DFT results

Q: What does ωB97M-V//ωB97X-D3(BJ) give for gaseous Ni(Me-amd)2 (Me-amd: N,N'-dimethylacetamidinate)?
A: The ground-state multiplicity is 1.

Task: estimate the ωB97M-V//ωB97X-D3(BJ) result for gaseous CrCpF⁻ (anion of: (cyclopentadienyl)fluorochromium).
Answer: ground-state multiplicity 6

Q: What does ωB97M-V//ωB97X-D3(BJ) give for gaseous Mo(NH2NH)I3?
A: The ground-state multiplicity is 3.

Task: estimate the ωB97M-V//ωB97X-D3(BJ) result for gaseous W(CO)4(NMe3)⁺ (rearranged, cation of: tetracarbonyl(trimethylamine)tungsten).
Answer: ground-state multiplicity 2

Q: What does ωB97M-V//ωB97X-D3(BJ) give for gaseous W(OOH)Cl4?
A: The ground-state multiplicity is 2.

Q: What does ωB97M-V//ωB97X-D3(BJ) give for gaseous Mo(OOH)Cl3?
A: The ground-state multiplicity is 3.

Task: estimate the ωB97M-V//ωB97X-D3(BJ) result for gaseous Mo(CO)5(thf)⁻ (in loosely held pieces, anion of: pentacarbonyl(tetrahydrofuran)molybdenum).
Answer: ground-state multiplicity 2

Q: What does ωB97M-V//ωB97X-D3(BJ) give for gaseous Mo(CH3CH(CH3)O)I3?
A: The ground-state multiplicity is 3.

Task: estimate the ωB97M-V//ωB97X-D3(BJ) result for gaseous CoH(cod)⁺ (rearranged, cation of: (1,5-cyclooctadiene)hydridocobalt) (remark: a ground state's spin is unsure; spin-contaminated).
Answer: ground-state multiplicity 2

Task: estimate the ωB97M-V//ωB97X-D3(BJ) result for gaseous MnCp(CO)2(N2)⁺ (cation of: dicarbonyl(cyclopentadienyl)(dinitrogen)manganese).
Answer: ground-state multiplicity 2

Task: estimate the ωB97M-V//ωB97X-D3(BJ) result for gaseous Co(CH3)(CO)3.
Answer: ground-state multiplicity 1

Q: What does ωB97M-V//ωB97X-D3(BJ) give for gaseous V(NHMe)4⁺ (cation of: tetrakis(methylamido)vanadium)?
A: The ground-state multiplicity is 1.

Q: What does ωB97M-V//ωB97X-D3(BJ) give for gaseous W(vtms)(CO)4⁻ (rearranged, anion of: tetracarbonyl(vinyltrimethylsilane)tungsten)?
A: The ground-state multiplicity is 2.